Simulation summary

conversion of adsorbed AlH2 and adsorbed NiCl2 into adsorbed AlH2Cl and adsorbed NiCl on Al-terminated Ni2Al3(10-11) by harmonic transition-state theory on optB88-vdW//rev-vdW-DF2 (remark: the same calculation in rev-vdW-DF2 missed its lab check on barriers) => log10 of the forward reaction rate per site in s⁻¹ at unit coverages and 200 °C 5.5, log10 of the forward reaction rate per site in s⁻¹ at unit coverages and 300 °C 6.8, log10 of the forward reaction rate per site in s⁻¹ at unit coverages and 400 °C 7.7, log10 of the reverse rate constant in s⁻¹ at 300 °C, per site at unit coverages 5.1
gaseous ZnEt2(SMe2), name: (dimethyl sulfide)diethylzinc by G0W0@ωB97X-D3(BJ)//ωB97X-D3(BJ) (remark: not checked against measurements) => ionization energy of occupied level 20, counted from the highest, degenerate levels grouped 19.3 eV, ionization energy of occupied level 21, counted from the highest, degenerate levels grouped 19.4 eV, ionization energy of occupied level 22, counted from the highest, degenerate levels grouped 20.1 eV, ionization energy of occupied level 23, counted from the highest, degenerate levels grouped 23.3 eV, ionization energy of occupied level 24, counted from the highest, degenerate levels grouped 25.5 eV
amorphous InGaZnO4 of low density (4.75 g/cm³), O atom (neighbours Ga at 1.87 Å (which has 4 O), In at 2.07 Å (5 O), In at 2.24 Å (6 O); 1.81 Å from the defect) at an O vacancy (charge +2; the missing O was bonded to 2 In and 1 Ga; nearest metals Ga at 2.1 Å, In at 2.3 Å, In at 3.2 Å, In at 3.2 Å and Zn at 4.0 Å) by LAK with a full core hole on r²SCAN geometries (remark: such values missed their lab check; a learned potential made the glass; includes a lasting rearrangement of the glass) => O K-edge absorption onset shift relative to the same atom without the defect 0.37 eV, O K-edge absorption centroid shift relative to the same atom without the defect 0.04 eV
HfO2(-111) (monoclinic, clean surface), F atom (in F4Ta; bonded to Ta, and to Hf of the surface; F-Ta 2.13 Å, F-surface Hf 2.08 Å) of reacted TaF5 (split into F4Ta (on Hf and O) and F (on Hf)), θ = 0.76 nm⁻² by r²SCAN ΔSCF on r²SCAN+rVV10 geometries (remark: not checked against measurements; other products may be lower) => core-level F 1s binding-energy shift relative to F bonded to Ta in gaseous TaF5, a mean over 5 such atoms -2.76 eV, F 1s initial-state CLS relative to the F bonded to Ta in the free TaF5 molecule, mean of 5 such atoms -1.23 eV, screening contribution to the F 1s CLS with respect to F bonded to Ta in TaF5(g), averaged over 5 such reference atoms -1.53 eV